Simulation summary

La2Sb2O7 [Fd-3m, no. 227] was studied in r2SCAN meta-GGA, where its density equals 6.45 g/cm³, its energy above competing phases equals 176 meV/atom, its cohesive energy equals 5.41 eV/atom and its states at Fermi level equals 0.34 per eV per atom.

Within r2SCAN meta-GGA, Sc3As2S [P63/mmc] (spin-orbit: if heavy) is found to have a phonon-limited resistivity at 300 K along the best direction in r2SCAN, with any correction for spin-orbit coupling of 18.21 μΩ cm, a ratio of the highest to the lowest resistivity by direction in r2SCAN, with any correction for spin-orbit coupling of 4.30, a phonon-limited resistivity at 77 K by Ziman's formula in r2SCAN, with any correction for spin-orbit coupling of 2.44 μΩ cm, a rise of the phonon-limited resistivity with temperature at 300 K in r2SCAN, with any correction for spin-orbit coupling of 0.389 % per K, a Drude lifetime of the electrons at 300 K in r2SCAN, with any correction for spin-orbit coupling of 18.8 fs and a plasma energy in r2SCAN of 3.26 eV.